First-principles data

1. delta-MoN (space group P63mc), (0001) surface, ending in half a plane of N over 4 Mo: r²SCAN electron work function 5.31 eV [lab value: MoN (phase not stated): work function 5.33 eV (capacitor top electrode material)]
2. ordered GaSb0.5P0.5 (space group I-42d), point defect V_P: r2SCAN with HSE06 band edges number of unpaired electrons in the +1 charge state 0.00, number of unpaired electrons in the -1 charge state 0.00, number of unpaired electrons in the -2 charge state 1, number of unpaired electrons in the -3 charge state 0.00
3. Ge3SeS2 (space group P21/m), (001) surface, ending in S over Ge, from the bulk band edges: HSE VBM depth below vacuum 5.16 eV
4. BaSrZn2Sn2 (10-10) surface (space group P-3m1), Zn (out of ZnSn) termination above Sn (out of ZnSn) and BaSr: r²SCAN electron work function 3.19 eV